First-principles data

## tetragonal Ni4PdPt3 in P4/mmm, No. 123
r2SCAN results
mean net atomic charge of Ni from Bader analysis: 0.39 e
mean net atomic charge of Pd from Bader analysis: -0.24 e
mean net atomic charge of Pt from Bader analysis: -0.45 e

## double perovskite Ca2CrReO6
r²SCAN+U results
mean net atomic charge of Ca from Bader analysis: 1.60 e
mean net atomic charge of Cr from Bader analysis: 1.89 e
mean net atomic charge of Re from Bader analysis: 2.53 e
mean net atomic charge of O from Bader analysis: -1.27 e